As2 Pd1 Sn4 in #12 by r²SCAN+rVV10 → Pd 4d PDOS per atom integrated over occupied states 9.3, EF-referenced center of mass of the occupied Pd 4d partial DOS -3.68 eV, Sn 5s PDOS per atom integrated over occupied states 1.5, EF-referenced center of mass of the occupied Sn 5s partial DOS -7.07 eV, Sn 5p PDOS per atom integrated over occupied states 2.3, EF-referenced center of mass of the occupied Sn 5p partial DOS -3.50 eV